Simulation summary

Within PBEsol+D3(BJ), Ga2TeSe in P-6m2 (remark: doubtful: it includes the strain energy of another functional's geometry) is found to have a formation energy of -0.36 eV atom⁻¹. W2Nb2C3 in I4/mmm was studied in LDA (remark: doubtful: it includes the strain energy of another functional's geometry), where its formation energy equals -0.25 eV atom⁻¹. Within MACE-MPA-0 (machine-learned potential), InGaTe2 in No. 23 is found to have a formation energy of -0.29 eV atom⁻¹. Within PBEsol, GaInN2 in No. 123 is found to have a formation energy of 0.10 eV atom⁻¹. Within PET-OMat-S (machine-learned potential), MoReTe4 in No. 187 (remark: doubtful: it includes the strain energy of another functional's geometry) is found to have a formation energy of -0.05 eV atom⁻¹. Within rVV10, MnNiCl2Br2 in No. 12 is found to have a formation energy of -0.91 eV atom⁻¹. Within MACE-MPA-0 (machine-learned potential), Fe3Co2Mn in No. 164 is found to have a formation energy of 0.03 eV atom⁻¹. Ga2SbBN4 in No. 187 was studied in RPBE (remark: doubtful: it includes the strain energy of another functional's geometry), where its formation energy equals 0.89 eV atom⁻¹.